1. Ti(HBr)NBr* formation from Ti(NH)Br2* on N/Ti-terminated TiN(100): RPBE//rev-vdW-DF2 forward barrier E_a,fwd, referenced to the adsorbed reactant 2.95 eV
2. elementary step MoO2Br2* → MoO2Br* + Br* on C2H5-covered Mo(110) with 3.6 preadsorbed C2H5 per nm², 1.12 nm² surface supercell: optB88-vdW//rev-vdW-DF2 (remark: the same calculation in rev-vdW-DF2 missed its lab check on clean surfaces' barriers; the layer rearranges into a higher form than its reference, and a lower one may exist; the barrier may be too high, as the path starts above the reactants' lowest state; the saddle has no imaginary mode on a rigid slab) forward barrier E_a,fwd, referenced to the adsorbed reactant 0.80 eV
3. CH3OH(ads) → CH3O(ads) + H(ads) on Si-terminated RhSi(011) (MnP type, axes b < a < c): optB88-vdW//rev-vdW-DF2 (remark: the same calculation in rev-vdW-DF2 missed its lab check) forward barrier E_a,fwd, referenced to the adsorbed reactant 0.29 eV, energy of the activated complex relative to the reactant in the gas phase -0.61 eV
4. elementary step cyclo[C(CO)CHCHCHCH]* → cyclo[CCHCHCHCH]* + CO* over Rh(211): RPBE//rev-vdW-DF2 forward barrier E_a,fwd, referenced to the adsorbed reactant 0.76 eV, energy of the activated complex relative to the reactant in the gas phase -1.25 eV
5. reaction SiC* → C* + Si* on Si-terminated tetragonal MoSi2(112): r2SCAN+rVV10//rev-vdW-DF2 (remark: the same calculation in rev-vdW-DF2 missed its lab check; the surface itself rearranges) forward barrier E_a,fwd, referenced to the adsorbed reactant 1.24 eV
6. cleavage of iodine from surface-bound SiBrI3, with SiBrI2 and I both staying adsorbed, on TaSi2(10-12) terminated by silicon: optB88-vdW//rev-vdW-DF2 (remark: the same calculation in rev-vdW-DF2 missed its lab check) forward barrier E_a,fwd, referenced to the adsorbed reactant 0.14 eV, energy of the activated complex relative to the reactant in the gas phase -0.68 eV
7. dissociation of Al(CH3CH(CH3)O)I2* into Al(CH3CH(CH3)O)I* and I* on Al-terminated Al3Ti(110): optB88-vdW//rev-vdW-DF2 (remark: the same calculation in rev-vdW-DF2 missed its lab check; the top lies below the separated reactants or products) forward barrier E_a,fwd, referenced to the adsorbed reactant 0.13 eV, energy of the activated complex relative to the reactant in the gas phase -2.84 eV
8. elementary step COH* → OH* + C* on the Al-terminated (110) surface of γ-phase TiAl: r2SCAN+rVV10//rev-vdW-DF2 (remark: the same calculation in rev-vdW-DF2 missed its lab check; the slab's lower magnetic state isn't used) forward barrier E_a,fwd, referenced to the adsorbed reactant 0.09 eV
9. the reaction CH2NHC* → CHNHC* + H* on Ru(10-11): optB88-vdW//rev-vdW-DF2 (remark: the same calculation in rev-vdW-DF2 missed its lab check) forward barrier E_a,fwd, referenced to the adsorbed reactant 0.50 eV
10. c-C5(ads) → CCCCC(ads) on Ir(111), ring-C5: a ring of bare carbon atoms: optB88-vdW//rev-vdW-DF2 (remark: the same calculation in rev-vdW-DF2 missed its lab check) forward barrier E_a,fwd, referenced to the adsorbed reactant 0.18 eV
11. reaction Ru(CH3NC(CH3)NCH2)(Me-amd)* → Ru(Me-amd)* + CH3NC(CH3)NCH2* on Al-terminated RuAl(100), Me-amd: N,N'-dimethylacetamidinate: RPBE//rev-vdW-DF2 (remark: the barrier may be far too high, as the path may not begin at the reactant's lowest pose) forward barrier E_a,fwd, referenced to the adsorbed reactant 0.92 eV
12. scission of surface-bound CHCHCHCH into surface-bound CHCHCH and CH on the Al termination of θ-CuAl2(001): rev-vdW-DF2 (remark: this method missed its lab check) forward barrier E_a,fwd, referenced to the adsorbed reactant 1.09 eV
13. cleavage of hydrogen from surface-bound COOH, with CO2 and H both staying adsorbed, on NiSi2(111) terminated by silicon: r2SCAN+rVV10//rev-vdW-DF2 (remark: the same calculation in rev-vdW-DF2 missed its lab check) forward barrier E_a,fwd, referenced to the adsorbed reactant 0.81 eV
14. the reaction Ta(HF)(NH)F* → Ta(NH)F* + HF* on N-terminated ε-TaN(10-11): RPBE//rev-vdW-DF2 (remark: freeing the products takes more than this barrier; a reactant or product has no intact minimum) forward barrier E_a,fwd, referenced to the adsorbed reactant 0.14 eV
15. bond scission in adsorbed SiH2Cl yielding SiH2* + Cl* on the Si/Ti-terminated (131) plane of the C54 polymorph of TiSi2 (Miller indices for a < b < c): RPBE//rev-vdW-DF2 forward barrier E_a,fwd, referenced to the adsorbed reactant 0.25 eV
16. the reaction SiH2N(CH3)2* → SiHN(CH3)2* + H* on Sc/Si-terminated ScSi(010) (axes c < a < b): rev-vdW-DF2 (remark: this method missed its lab check; the program warned about an electronic state) forward barrier E_a,fwd, referenced to the adsorbed reactant 0.26 eV
17. fragmentation of surface-bound Mo(CO)2 into surface-bound Mo(CO) and CO on the (001) face of beta-Mo2N terminated by molybdenum and nitrogen: RPBE//rev-vdW-DF2 (remark: the surface itself rearranges; the saddle has no imaginary mode on a rigid slab) forward barrier E_a,fwd, referenced to the adsorbed reactant 1.19 eV
18. Al–ligand bond cleavage in Al(N(CH3)2)2* yielding Al(N(CH3)2)* and N(CH3)2* on the Al/Sc-terminated Al3Sc(111) slab: RPBE//rev-vdW-DF2 forward barrier E_a,fwd, referenced to the adsorbed reactant 0.59 eV
19. dissociation of adsorbed SiCl2N(C(CH3)(NCH(CH3)2))(CH(CH3)2) into adsorbed iPr-amd and adsorbed SiCl2 on Ni/Si-terminated NiSi(111), iPr-amd: N,N'-diisopropylacetamidinate: optB88-vdW//rev-vdW-DF2 (remark: the same calculation in rev-vdW-DF2 missed its lab check) forward barrier E_a,fwd, referenced to the adsorbed reactant 0.99 eV
20. transfer of one Cl atom from adsorbed Al(Me-amd)Cl2 to the Al/Co-terminated CoAl(110) surface to give adsorbed Al(Me-amd)Cl, Me-amd: N,N'-dimethylacetamidinate: r2SCAN+rVV10//rev-vdW-DF2 (remark: the same calculation in rev-vdW-DF2 missed its lab check; close to its periodic image, so may depend on the cell's size; the slab's lower magnetic state isn't used) forward barrier E_a,fwd, referenced to the adsorbed reactant 0.21 eV, energy of the activated complex relative to the reactant in the gas phase -2.15 eV
21. splitting of CHCH(O)CHCHC* into co-products CCHCHCHO* and CH* on the (110) face of tungsten: RPBE//rev-vdW-DF2 forward barrier E_a,fwd, referenced to the adsorbed reactant 0.34 eV
22. the reaction Ni(CH3CH(CH2)CH3)(tmeda)Cl* → Ni(tmeda)Cl* + CH3CH(CH2)CH3* on Al/Ni-terminated NiAl(110), tmeda: tetramethylethylenediamine: rev-vdW-DF2 (remark: this method missed its lab check) forward barrier E_a,fwd, referenced to the adsorbed reactant 1.10 eV